When an O atom (neighbours Ga at 1.89 Å (which has 4 O), Zn at 2.06 Å (4 O), In at 2.27 Å (4 O), In at 2.45 Å (5 O); 2.45 Å from the defect) at an O vacancy (charge +1; the missing O was bonded to 3 In and 1 Ga; nearest metals In at 1.5 Å, In at 2.1 Å, In at 2.4 Å, Ga at 2.8 Å and In at 3.6 Å) in a-InGaZnO<sub>4</sub> (cooling rate 270 K/ps) is calculated with HSE06 on r2SCAN geometries (remark: a learned potential made the glass; this form is never the stable one in HSE06), the site-projected s spin magnetisation (PAW sphere) is 0.007 electrons and the p spin population ρ<sub>p</sub> inside the atom's PAW sphere is 0.031 electrons.